Simulation summary

BiTaTe4 (space group C2/m)
functional: MS0
D(E) averaged from about 0.2 eV below to about 0.2 eV above E_F: 0.316 states/eV per atom

NbIrCo2 (space group Amm2), +2% uniaxial strain along [010]
functional: GGA-PBEsol
D(E) averaged from about 0.2 eV below to about 0.2 eV above E_F: 0.833 states/eV per atom
strain energy E_s: 5.673 meV atom⁻¹
applied uniaxial stress (σ > 0 for tension): 7.145 GPa

Al5WCo4 (space group P4/mmm)
functional: GGA-PBEsol
D(E) averaged from about 0.2 eV below to about 0.2 eV above E_F: 0.543 states/eV per atom
Hill shear modulus: 85.59 GPa
Hill-averaged Young's modulus: 223.7 GPa
C11: 347.4 GPa
C12: 87.78 GPa
C13: 173.9 GPa

LuFeGe2 (space group Cmcm), -1.5% biaxial strain in the (001) plane
functional: HSE06
remark: doubtful: the k-mesh, or the interpolation on it, may be too coarse
D(E) averaged from about 0.2 eV below to about 0.2 eV above E_F: 0.553 states/eV per atom

Mn2RuAuSb2 (space group P-4m2)
functional: rMS-RPBEl
D(E) averaged from about 0.2 eV below to about 0.2 eV above E_F: 0.588 states/eV per atom
spin polarization near the Fermi level: 17.99 %
largest atomic spin magnetic moment: 3.961 Bohr magnetons

HgSnSeTe (space group Amm2), on the lattice of PbSnSeTe
functional: LDA (VWN)
D(E) averaged from about 0.2 eV below to about 0.2 eV above E_F: 0.541 states/eV per atom
average band velocity magnitude at E_F: 4.771 10⁵ m/s

Mg2HfPb (space group P4/mmm)
functional: GGA-PBEsol
D(E) averaged from about 0.2 eV below to about 0.2 eV above E_F: 0.455 states/eV per atom
average band velocity magnitude at E_F: 5.983 10⁵ m/s

ReNiSn (space group F-43m)
functional: MS-PBEl
D(E) averaged from about 0.2 eV below to about 0.2 eV above E_F: 0.887 states/eV per atom
average band velocity magnitude at E_F: 2.964 10⁵ m/s
spin polarization near the Fermi level: -35.04 %
largest atomic spin magnetic moment: 1.736 Bohr magnetons

TaMo2Se6 (space group Cm), -1.6% biaxial strain in the (001) plane
functional: r2SCAN+D3(BJ)
D(E) averaged from about 0.2 eV below to about 0.2 eV above E_F: 0.394 states/eV per atom
strain energy E_s: 7.712 meV atom⁻¹
average in-plane stress (tensile positive): -3.640 GPa

MoAs2 (space group Cmc21), -1% biaxial strain in the (001) plane
functional: AM05
D(E) averaged from about 0.2 eV below to about 0.2 eV above E_F: 0.200 states/eV per atom

ScZrBi (space group I4/mmm)
functional: MS2
D(E) averaged from about 0.2 eV below to about 0.2 eV above E_F: 1.023 states/eV per atom

Sn2CuIn2 (space group C2/m)
functional: r²SCAN
remark: doubtful
D(E) averaged from about 0.2 eV below to about 0.2 eV above E_F: 0.388 states/eV per atom

Ta3Sb2 (space group R-3m)
functional: LDA
D(E) averaged from about 0.2 eV below to about 0.2 eV above E_F: 0.601 states/eV per atom

In2Al2NAs3 (space group P3m1)
functional: HSE06
D(E) averaged from about 0.2 eV below to about 0.2 eV above E_F: 0.041 states/eV per atom

Ba5Mg (space group C2/m)
functional: HISS
D(E) averaged from about 0.2 eV below to about 0.2 eV above E_F: 1.363 states/eV per atom
Hill shear modulus: 6.40 GPa
Hill-averaged Young's modulus: 15.48 GPa
Voigt-Reuss-Hill Poisson ratio ν_VRH: 0.210
longitudinal wave velocity of the polycrystalline aggregate: 2.302 km s⁻¹
polycrystalline shear wave velocity: 1.395 km s⁻¹

CoAg2Cu2 (space group I4/mmm), +2% biaxial strain in the (001) plane, other dimensions held
functional: r²SCAN
D(E) averaged from about 0.2 eV below to about 0.2 eV above E_F: 0.398 states/eV per atom
spin polarization near the Fermi level: -28.24 %
largest atomic spin magnetic moment: 1.887 Bohr magnetons
orbital contribution to the magnetic moment of the most magnetic element: 0.088 Bohr magnetons
strain energy E_s: 8.907 meV atom⁻¹
average in-plane stress (tensile positive): 4.839 GPa

Ag5Au2 (space group C2/m), -1% biaxial strain in the (100) plane
functional: GGA-PBEsol
D(E) averaged from about 0.2 eV below to about 0.2 eV above E_F: 0.268 states/eV per atom
strain energy E_s: 1.748 meV atom⁻¹
average in-plane stress (tensile positive): -1.574 GPa

Rh5Ge (space group C2/m), at 6 GPa
functional: GGA-PBEsol
D(E) averaged from about 0.2 eV below to about 0.2 eV above E_F: 1.112 states/eV per atom

Sc2S (space group P-3m1)
functional: vdW-DF3-opt1
D(E) averaged from about 0.2 eV below to about 0.2 eV above E_F: 0.960 states/eV per atom

AlW4Mo5 (space group P4/mmm)
functional: LDA
D(E) averaged from about 0.2 eV below to about 0.2 eV above E_F: 0.716 states/eV per atom

TiCoAl (space group P-62m)
functional: GGA-PBEsol
D(E) averaged from about 0.2 eV below to about 0.2 eV above E_F: 0.544 states/eV per atom
spin polarization near the Fermi level: 14.13 %
largest atomic spin magnetic moment: 0.261 Bohr magnetons

Pd3S (space group Cmcm), +3% uniaxial strain along [100], other dimensions held
functional: r2SCAN+SOC
D(E) averaged from about 0.2 eV below to about 0.2 eV above E_F: 0.382 states/eV per atom

Sc2MnCuSn4 (space group Amm2), on the lattice of Sc2MnCuGa4
functional: LDA
D(E) averaged from about 0.2 eV below to about 0.2 eV above E_F: 0.451 states/eV per atom

Mg3Y3PtAuAl (space group P-6)
functional: HSE06
remark: doubtful
D(E) averaged from about 0.2 eV below to about 0.2 eV above E_F: 0.602 states/eV per atom

BaAu2AlSn (space group P4/nmm), at 1.5 GPa
functional: r²SCAN
D(E) averaged from about 0.2 eV below to about 0.2 eV above E_F: 0.508 states/eV per atom

Ti3VNi4 (space group P4/mmm)
functional: r²SCAN
D(E) averaged from about 0.2 eV below to about 0.2 eV above E_F: 1.267 states/eV per atom

MgMnSi (space group P4/nmm), +1.2% uniaxial strain along [001]
functional: MVS
D(E) averaged from about 0.2 eV below to about 0.2 eV above E_F: 0.553 states/eV per atom
spin polarization near the Fermi level: -0.52 %
largest atomic spin magnetic moment: 2.857 Bohr magnetons

PtCuAl6 (space group P4/mmm), at 12 GPa
functional: revTPSS
D(E) averaged from about 0.2 eV below to about 0.2 eV above E_F: 0.345 states/eV per atom

Ge6O (space group P-31m)
functional: GGA-PBEsol
remark: doubtful
D(E) averaged from about 0.2 eV below to about 0.2 eV above E_F: 0.474 states/eV per atom

Ba2CuO3 (space group Immm), +2.4% uniaxial strain along [010], other dimensions held
functional: SCAN+rVV10
D(E) averaged from about 0.2 eV below to about 0.2 eV above E_F: 0.117 states/eV per atom

MnNiSeS (space group Pmm2), +1% uniaxial strain along [010]
functional: r2SCAN-L
D(E) averaged from about 0.2 eV below to about 0.2 eV above E_F: 0.552 states/eV per atom
average band velocity magnitude at E_F: 3.005 10⁵ m/s

BaAu3Cu2 (space group P6/mmm), on the lattice of BaPt3Cu2
functional: PBEsol+SOC
D(E) averaged from about 0.2 eV below to about 0.2 eV above E_F: 0.392 states/eV per atom